Computed values

Formula & Space group & Functional & Elastic shear modulus [GPa] & Young's modulus of elasticity [GPa] \\
\hline
Ti$_{5}$AlSb$_{2}$ & I4/mcm, No. 140 & r2SCAN meta-GGA & 72 & 182 \\
LiGdS2 & R-3m & r2SCAN meta-GGA & 29 & 72 \\
SrBiSe$_{2}$F & P2$_{1}$/m, No. 11 & r2SCAN+rVV10 & 14 & 38 \\
Rb2NaMnF6 & I4/mmm & r2SCAN+U & 27 & 67 \\
Sc$_{6}$Al$_{2}$N & Fm-3m, No. 225 & r2SCAN meta-GGA & 54 & 134 \\
LuBiO3 & R3c & r2SCAN meta-GGA & 31 & 79 \\
NiTeO3 & R-3 & r2SCAN+U & 20 & 49 \\
Hf$_{3}$CN$_{2}$ & Immm, No. 71 & r2SCAN meta-GGA & 191 & 463 \\